Computed values

Cu2Fe2O6Te (C2/m, monoclinic) / r²SCAN / average distance from the Fe site to its 6 nearest neighbors 2.103 Å
iron aluminum oxide FeAlO4 (P21/c, monoclinic) / r²SCAN (remark: not the ground state) / average distance from the Fe site to its 6 nearest neighbors 1.843 Å
Fe2Ge4SeTe5 (C2/m, monoclinic) / PBEsol / average distance from the Fe site to its 6 nearest neighbors 2.694 Å